We ran GGA-PBEsol on Mg3NiSc4 (Im-3m, cubic) (remark: doubtful: the cell and its end members may not have kept one structure) and found that its enthalpy of mixing ΔH_mix from the Pm-3m end members MgSc and NiSc is 104.8 meV atom⁻¹.